First-principles data

D022 hafnium trialuminide (#139) was studied in r2SCAN, where its energy of the highest-frequency phonon mode equals 44 meV.
Within PBEsol+SOC, half-Heusler ZrRuSb is found to have an energy of the highest-frequency phonon mode of 26 meV.
Within r2SCAN, B2 LaTl is found to have an energy of the highest-frequency phonon mode of 16 meV.
Within r2SCAN, MoAl12 (#204) is found to have an energy of the highest-frequency phonon mode of 47 meV.